First-principles data

[rev-vdW-DF2] (110)-oriented TiRuRhZn surface (P4mm, #99), 8.6 Å film: WF = 4.85 eV
[HSE06+D3(BJ)] niobium disulfide (R3m, #160), isolated sheet, 1 layer: WF = 5.40 eV
[AM05] (101)-oriented PtAuSn₄ surface (P4/mmm, #123), 3.8 Å film: WF = 4.13 eV
[r²SCAN+rVV10] (100)-oriented HfTiNiSi₂ surface (I4̄m2, #119), 9.5 Å film: WF = 4.15 eV
[HSEsol] AuAl (P63/mcm), (0001) surface, 9.5 Å film: WF = 4.71 eV
[SCAN+rVV10] FeRh₂Al₈, (001)-cut slab, about 11 Å thick (on the ordered crystal's own axes), with In for the outermost Al (remark: doubtful): WF = 4.53 eV
[AM05] (101̄0)-oriented La₃Pt₂In₃ surface (P6̄2m, #189), 13.5 Å film: WF = 2.36 eV
[SCAN+rVV10] PtSbSe (Pmn21), (010) surface, 10.3 Å film: WF = 4.53 eV
[GGA-PBEsol] (101̄0)-oriented Pt₃Pd₂Cu surface (P3̄m1, #164), 4.7 Å film: WF = 5.51 eV
[r²SCAN+rVV10] (110)-oriented Pt₂Ni₃ surface (I4/mmm, #139), 3.8 Å film: WF = 5.38 eV
[r²SCAN+SOC] (110)-oriented Pd₅Zn₄Al surface (P4/mmm, #123), 4.4 Å film: WF = 4.58 eV
[vdW-DF2] BaCuBiAs (P4/nmm), (100) surface, 10.9 Å film: WF = 4.09 eV